Within LAK + Landauer transport, the (501)[010] symmetric tilt grain boundary in θ-CuAl2 (remark: the same calculation in r2SCAN missed its lab check on pure metals' clean boundaries; may include another fault beside the boundary) is found to have a specific resistance of 1.09 fΩ m², a mean electron reflection probability of 50.1 % and a Landauer conductance per area of 0.4576 ×10¹⁵ S/m².
Y/F co-substituted TiO2 (α-PbO2 type, 16 f.u., 1 Y replacing Ti and 1 F replacing O) (relaxed to zero stress, lowest-energy configuration sampled) was studied in HSE06 on r2SCAN+rVV10 geometries (remark: the same calculation in r2SCAN+rVV10 missed its lab check; the rutile cell can't hold a distortion that may lower it; these methods wrongly put other TiO2 phases below rutile; the α-PbO2-type cell's phonons weren't tested), where its energy relative to the rutile phase equals -17.3 meV per formula unit.
Within HSE06, a Si atom (bonded to 4 C at 1.89 Å; 3.6 Å from the defect's centre; 5.7 Å into the 4H-SiC from the interface at the Si face (0001) of 4H-SiC) at interstitial H (charge -1; 2.5 Å into the 4H-SiC from the interface at the Si face (0001) of 4H-SiC) in a stack of SiO2 on the polar planes of SiC (4H polytype) (remark: one small model of the interface) is found to have an intrinsic-atomic-orbital (IAO) charge of Si (ground state) of 1.05 e.
Within r2SCAN+rVV10, H2O/SrO-terminated tetragonal SrTiO3(001) (clean) (associative (non-dissociative) adsorption at 0.83 nm⁻²) (remark: the real surface's reconstruction is left out; at best metastable, as a reacted form is lower in r2SCAN+rVV10) is found to have an adsorption energy (negative if bound) of -1.13 eV.
Within rev-vdW-DF2, N2H4* → NH2NH* + H* on acac-precovered Ru(0001) (2.5 acac/nm²) (1.59 nm² cell, acac: acetylacetonate) (remark: this method missed its lab check on clean surfaces' barriers; the barrier may be too high, as the path starts above the reactants' lowest state; the clean surface's cell may differ in width) is found to have an energy of the transition state less that on the clean surface, both relative to the gas of -0.20 eV.
Within RPBE on r2SCAN geometries, Sc on W's site at the top of the slip by 1/2[1-11] on (110) in W in Im-3m (remark: not checked against measurements) is found to have a segregation energy (on the site nearest the fault plane, negative if bound) of -0.232 eV.
Within ωB97M-V//ωB97X-D3(BJ), Ru(CO)(PF3)⁻(g) → Ru(CO)⁻(g) + PF3(g) (remark: not checked against measurements) is found to have a dissociation energy at 0 K of 2.15 eV.
pseudomorphic Au on Zn(0001) was studied in rev-vdW-DF2 (remark: the same calculation in r2SCAN+rVV10 missed its lab check on wetting; a layer relaxed to another structure in this method), where its energy per atom to add monolayer 2 from the unstrained bulk metal equals 0.33 eV and its energy per atom to add monolayer 3 from the unstrained bulk metal equals 0.32 eV.
Within HSE06, an O vacancy with added 2 H near the interface of amorphous Al2O3 on β-Ga2O3(-201) (1.1 Å into the a-Al2O3 from interface 1) (remark: one site in one model; a lower structure may be missing; includes a wider rearrangement of the stack; not checked against measurements) is found to have a binding energy (positive if bound) relative to 2 separate atoms of interstitial H 5.3 Å into the amorphous Al2O3 (Fermi level at mid-gap of β-Ga2O3) of -3.21 eV.
Within r2SCAN-D4//ωB97X-D3(BJ), gas-phase AlFI fragmenting into AlF and atomic iodine (remark: not checked against measurements) is found to have a bond dissociation energy at 0 K of 1.80 eV.
An O atom (bonded to H and C, and to Si of the surface; donating an H bond to O) of intact adsorbed hexafluoroacetylacetone (enol) on bare Pnma-NiSi(010) (shortest cell edge along b) (coverage 0.89 × 10¹⁴ cm⁻²) was studied in r2SCAN ΔSCF on r2SCAN+rVV10 geometries (remark: not checked against measurements; the thin slab distorts; the surface is metastable, as it has a lower form), where its core-level O 1s binding-energy shift (relative to O bonded to H and C in gaseous Hhfac, after adding the adsorbate-free surface's work function) equals -1.99 eV, its initial-state part of the O 1s shift (relative to O bonded to H and C in gaseous Hhfac, after adding the adsorbate-free surface's work function) equals 0.72 eV and its final-state (screening) part of the O 1s shift (relative to O bonded to H and C in gaseous Hhfac, after adding the adsorbate-free surface's work function) equals -2.71 eV.
Within r2SCAN, interstitial As in ZrSiO4 in I41/amd (in the lowest form on its migration path) (remark: a rival form or path lies close; not checked against measurements) is found to have a relaxation volume (charge -1, Fermi level at the valence band top) of 15.8 Å³ and a relaxation volume (charge -1, Fermi level at the conduction band bottom) of 11.4 Å³.
Within RPBE//rev-vdW-DF2, the ALD surface step BH3* + F* → BH2* + HF* on Mo(110) with 7.1 nm⁻² of preadsorbed F (supercell area of 1.12 nm²) (remark: the layer rearranges into a higher form than its reference, and a lower one may exist) is found to have an activation barrier from the separately adsorbed reactants of 1.30 eV and an energy of the transition state less that on the clean surface, both relative to the gas of 0.97 eV.
The reaction [C5H7O2]* + Mo(cht)(CO)3 → [C5H7O2]Mo(cht)(CO)2* + CO (Mo(cht)(CO)3 = tricarbonyl(cycloheptatriene)molybdenum) at a full inhibitor layer of acetylacetone (enol) (bound by Hacac + OH* → C5H7O2* + H2O; 3.6 per nm²), less one molecule per cell, on a-Al2O3 (7.2 OH/nm²) (surface cell area 1.11 nm²) was studied in rev-vdW-DF2//r2SCAN+rVV10 (remark: not checked against measurements; one patch of a glass that a learned potential made; the slab has a lower form), where its reaction energy (from the separated reactants to the adsorbed products) equals 0.59 eV and its reaction energy (from the separated reactants to the separated products) equals 0.85 eV.
Within r2SCAN, dissolved Pt in TaC in Fm-3m (rich limits set by the pure elements or spontaneous vacancies, ignoring other compounds) (remark: not checked against measurements) is found to have an equilibrium activation energy of diffusion as an interstitial, from its most stable site (Ta-rich) of 7.94 eV and an equilibrium activation energy of diffusion as an interstitial, from its most stable site (C-rich) of 7.53 eV.
Within harmonic transition-state theory on optB88-vdW//rev-vdW-DF2, the reaction CNH2* → CNH* + H* on Si-terminated MnP-type RhSi(011) (axes b < a < c) (remark: the same calculation in rev-vdW-DF2 missed its lab check on barriers) is found to have a log10 of the forward rate constant in s⁻¹ (200 °C) of 3.6, a log10 of the forward rate constant in s⁻¹ (300 °C) of 5.2, a log10 of the forward rate constant in s⁻¹ (400 °C) of 6.3 and a log10 of the backward rate constant in s⁻¹ (300 °C, per site at unit coverages) of 3.6.
Within G0W0@r2SCAN + r2SCAN+rVV10 relaxation energies, Sr_Mo in molybdenite (molybdenum disulfide) in P63/mmc (remark: not converged with the cell's size; a lower state may be missing; not checked against measurements) is found to have a transition level above valence band (0/-1) of 0.15 eV.
the Mn–Rh pair (neutral atoms, isolated) (lowest-energy electronic state found) was studied in scalar-relativistic r2SCAN, where its energy of the next electron configuration found above the lowest (0.25 Å apart) equals 0.47 eV, its energy of the next electron configuration found above the lowest (0.35 Å apart) equals 0.64 eV, its energy of the next electron configuration found above the lowest (0.4 Å apart) equals 0.44 eV, its energy of the next electron configuration found above the lowest (0.45 Å apart) equals 0.08 eV, its energy of the next electron configuration found above the lowest (0.5 Å apart) equals 0.10 eV and its energy of the next electron configuration found above the lowest (0.6 Å apart) equals 0.01 eV.
Within ωB97M-V/SMD//B3LYP-D4 with no outer waters, aqueous [InF(H2O)5]²⁺ (octahedral, singlet) is found to have an intrinsic atomic orbital charge on In of 1.75 e, an intrinsic atomic orbital charge on the F ligand of -0.70 e, a mean intrinsic atomic orbital charge per water ligand of 0.19 e and an intrinsic atomic orbital charge on the most positive H of 0.448 e.
B_Zr in ferroelectric orthorhombic zirconia was studied in r2SCAN, where its distance from the B atom to its nearest neighbour, O (charge +3) equals 1.37 Å, its displacement of the B atom from the lattice site (charge +3) equals 1.21 Å, its distance from the B atom to its nearest neighbour, O (charge +2) equals 1.44 Å, its displacement of the B atom from the lattice site (charge +2) equals 1.11 Å, its distance from the B atom to its nearest neighbour, O (charge -1) equals 1.37 Å and its displacement of the B atom from the lattice site (charge -1) equals 1.25 Å.
Within PBE0-D3(BJ) on r2SCAN+rVV10 geometries, the reaction Si-O + NH3 → Si-NH2 + H-O of one molecule with one Si-O bond in FSG dielectric (SiOF) with [F] = 7 at.% (Si36F8O68) (cleavage of one 1.61 Å bond selected for a low-lying TS, attacked Si coordinated to 1 F and 3 O, departing O to 2 Si, bond angle 135° at that O) (remark: barely checked against measurements; the glass is a bond-switching model; probably about 0.2 eV too low, to judge by coupled cluster on molecules) is found to have a transition-state energy (relative to the free gas and the empty glass) of 0.71 eV.
Within r2SCAN-D4/SMD//B3LYP-D4 with no outer waters, the complex formation step C2H3N3 + [In(H2O)6]³⁺ ⇌ [In(C2H3N3)(H2O)5]³⁺ + H2O in aqueous medium (ligand, in any protonation state: 1,2,4-triazole) (remark: the same calculation in ωB97M-V/SMD missed its lab check; the method's mean absolute error on like measurements is 8.8 log units) is found to have a log10 of the binding constant at 25 °C of 1.3.
Within PBEsol, the B20 CoSi(001) / 7.8 Cl atoms per nm² / B20 CoSi(001) junction (listed from the bottom up, close-packed rows parallel) (remark: the same calculation in r2SCAN missed its lab check; an idealized interface) is found to have a work of separation (at the weakest cut) of 0.57 J/m².
The etch step (*O)2Si(OH)2 + HCOOH(g) → (*O)Si(OCHO)(OH)2 + *OH (HCOOH breaking the Si-O back bond; once the site has reacted with 1 H2O) on α-cristobalite SiO2(101) slab terminated by 4.9 single Si–OH groups per nm² of surface (cell area 1.63 nm²) was studied in transition-state theory on rev-vdW-DF2//r2SCAN+rVV10 (remark: r2SCAN+rVV10 missed its lab check on barriers), where its log10 of the rate of crossing the barrier in s⁻¹ (from the gas at 1 Torr, per free site, 250 °C) equals -5.6, its log10 of the rate of crossing the barrier in s⁻¹ (from the gas at 1 Torr, per free site, 600 °C) equals -3.2, its log10 of the rate constant of crossing the barrier in s⁻¹ (from the adsorbed state, 25 °C) equals -10.8, its log10 of the rate constant of crossing the barrier in s⁻¹ (from the adsorbed state, 250 °C) equals -1.0 and its log10 of the rate constant of crossing the barrier in s⁻¹ (from the adsorbed state, 600 °C) equals 4.2.
Within DD-PBE0 on HSE06 geometries, V_Mg in MgO (magnesium oxide) (charge 0, spin 1, about D4h symmetry, nucleus: Mg with 6 O at 2.04 to 2.14 Å, 2.14 Å from the atom with the most spin, mean of 8 alike) (remark: HSE06, which gave the structure, may spread the hole too far; the isotropic part lacks core polarization) is found to have an isotropic ²⁵Mg hyperfine coupling a of 1.07 MHz and an axial ²⁵Mg hyperfine coupling b (A∥ = a + 2b) of -0.12 MHz.
Within optB86b-vdW, a bilayer of WSSe (S-W-Se from the bottom) on WSSe (Se-W-S from the bottom) in AbA AbA stacking (site order: bottom to top, uppercase = anion) (remark: not checked against measurements; sensitive to the choice of valence shells) is found to have an energy relative to AbA BcB stacking of 72.37 meV per unit cell and an interlayer spacing between the facing atomic planes of 3.641 Å.
La,Sc-codoped polar orthorhombic (Pca2_1) HfO2 with La on 6.25% and Sc on 6.25% of the cation sites and compensating vacancies on 3.12% of the O sites (fully relaxed, one Hf28La2Sc2O62 special quasirandom structure (SQS), single-domain, x_1 along the long axis and x_3 along P, with P referenced to fluorite) was studied in r2SCAN (remark: not checked against measurements), where its piezoelectric constant d33 equals -2.1 pm/V, its piezoelectric constant d31 equals -3.1 pm/V, its piezoelectric constant d32 equals -2.9 pm/V, its piezoelectric constant d15 equals -3.8 pm/V, its piezoelectric constant d24 equals 5.6 pm/V and its piezoelectric constant d33,f of a clamped film (along c) equals -3.82 pm/V.
Within r2SCAN on r2SCAN+rVV10 geometries, adsorbed atomic O on Si0.5Ge0.5(100)-(2×1), with one H on each dimer atom (coverage 0.82 per nm²) (remark: one random arrangement of the alloy; a bond of the surface opens) is found to have a shift of the vacuum level by the adsorbate (relative to the adsorbate-free surface) of 0.03 eV.
the Ca–Ti pair (neutral atoms, isolated) (most stable electronic state found, E = 0 for the dissociated atoms) was studied in scalar-relativistic PBE0 (remark: not checked against measurements), where its interaction energy (1.1 Å apart) equals 52.42 eV, its interaction energy (1.2 Å apart) equals 35.02 eV, its interaction energy (1.3 Å apart) equals 23.35 eV, its interaction energy (1.4 Å apart) equals 15.47 eV, its interaction energy (1.5 Å apart) equals 10.21 eV and its interaction energy (1.6 Å apart) equals 6.805 eV.
Within ωB97M-V//ωB97X-D3(BJ), cleavage of the Mn(OH)–OH bond in gas-phase Mn(OH)2 (remark: not checked against measurements) is found to have a bond dissociation energy at 0 K of 4.40 eV.
An O atom (bonded to 4 In; 3.73 Å from the defect) at an O vacancy (charge 0; the missing O was bonded to 4 In; nearest metals In at 1.8 Å, In at 2.2 Å, In at 2.3 Å, In at 2.5 Å and In at 3.7 Å) in amorphous In-Ga-Zn oxide (In:Ga:Zn = 5:1:3) was studied in r2SCAN (remark: such values missed their lab check; a learned potential made the glass), where its quadrupole coupling C_Q of ¹⁷O equals 0.85 MHz and its field-gradient asymmetry η equals 0.66.
interstitial molecular O2 in amorphous In-Ga-Zn-O with In:Ga:Zn of 1:3:2 (adjacent to a void, where the charge 0 state is a triplet O2 molecule with no metal bound to either O, Fermi energy at the conduction band edge, relative to gaseous O2) was studied in r2SCAN (remark: a learned potential made the glass; not checked against measurements, and a related check on crystals missed; without dispersion; one site in one model), where its formation energy (charge 0) equals 0.45 eV, its formation energy (charge -1) equals -0.08 eV and its formation energy (charge -2) equals -0.59 eV.